Computed values

| crystal | symmetry | method | density [g/cm³] | energy above competing phases [meV/atom] | cohesive energy [eV/atom] | states at Fermi level [per eV per atom] |
|---|---|---|---|---|---|---|
| barium copper phosphide (BaCu₈P₄) | I4/m | r2SCAN | 6.48 | -33 | 3.95 | 0.29 |